Calculated properties

Compound & Symmetry & System & Theory & Remark & Result & experiment \\
\hline
Zr$_{2}$PdAl$_{3}$ & R$\bar{3}$m & - & r2SCAN+D3(BJ)-ATM & - & average DOS within approximately ±0.2 eV of the Fermi level 0.869 states/eV per atom & - \\
ScZr$_{2}$MgN & P4/mmm & +2.4% (001) biaxial strain, out-of-plane dimension fixed & PBEsol & - & average DOS within approximately ±0.2 eV of the Fermi level 0.504 states/eV per atom; E$_{strained}$ − E$_{unstrained}$ 19.70 meV atom⁻¹; avg. in-plane stress (+ = tension) 6.894 GPa & - \\
W3Ti & Pm-3n & - & PBEsol & - & average DOS within approximately ±0.2 eV of the Fermi level 1.072 states/eV per atom; Voigt–Reuss–Hill shear modulus 98.88 GPa; E$_{Hill}$ 263.4 GPa; elastic constant C$_{11}$ 508.4 GPa; elastic constant C$_{12}$ 137.7 GPa; elastic constant C$_{44}$ 63.12 GPa & - \\
RuNi2Cu & P-6m2 & -0.75% uniaxial strain along [1-100] & HISS & - & average DOS within approximately ±0.2 eV of the Fermi level 0.572 states/eV per atom; mean Fermi velocity ⟨v$_{F}$⟩ 5.457 10⁵ m/s & - \\
La$_{2}$Cu$_{2}$GeAl & P$\bar{6}$m2 & cell parameters taken from La$_{2}$Cu$_{2}$GeSn & HSE06 & - & average DOS within approximately ±0.2 eV of the Fermi level 0.604 states/eV per atom & - \\
ZnSb2 & I4122 & on the lattice of CdSb2 & LAK & - & average DOS within approximately ±0.2 eV of the Fermi level 0.154 states/eV per atom & - \\
Ag$_{3}$Pd & Pm$\bar{3}$m & - & r2SCAN+D3(BJ) & doubtful & average DOS within approximately ±0.2 eV of the Fermi level 0.244 states/eV per atom; mean Fermi velocity ⟨v$_{F}$⟩ 9.929 10⁵ m/s & - \\
L12 Mn$_{3}$Pt & - & ε_[110] = +1.2%, uniaxial & mBEEF & - & average DOS within approximately ±0.2 eV of the Fermi level 0.770 states/eV per atom; mean Fermi velocity ⟨v$_{F}$⟩ 2.979 10⁵ m/s; spin polarization P close to the Fermi level -71.17 %; max. atomic spin moment m$_{s}$ 4.037 Bohr magnetons; E$_{strained}$ − E$_{unstrained}$ 0.815 meV atom⁻¹; uniaxial normal stress (compression negative) 1.876 GPa & unstrained Mn3Pt (Cu3Au type, Pm-3m): ordered moment = 3 μB (for Mn, 77 K, atomically ordered) \\
Ag$_{2}$SnSb & Fm$\bar{3}$m & - & MS-PBEl & - & average DOS within approximately ±0.2 eV of the Fermi level 0.326 states/eV per atom; mean Fermi velocity ⟨v$_{F}$⟩ 11.92 10⁵ m/s & - \\
Ti$_{2}$ZrC & C2/m & - & revTPSS & - & average DOS within approximately ±0.2 eV of the Fermi level 0.905 states/eV per atom & - \\
ordered Lu$_{3}$Al$_{0.5}$Ga$_{0.5}$N & Fm$\bar{3}$m & - & r2SCAN & - & average DOS within approximately ±0.2 eV of the Fermi level 0.366 states/eV per atom & - \\
WIr & P4/mmm & - & HSE06 & - & average DOS within approximately ±0.2 eV of the Fermi level 0.298 states/eV per atom; mean Fermi velocity ⟨v$_{F}$⟩ 10.92 10⁵ m/s & - \\